Simulation summary

compound	symmetry	system	theory	electronic density of states near the Fermi level (within about 0.2 eV) [states/eV per atom]
tetragonal BaMgNi₅P₂	No. 123	+1% uniaxial strain along [110]	mBEEF	0.620
tetragonal Sr₂Pd₃CuBi₄	No. 115	-	LDA (VWN)	0.451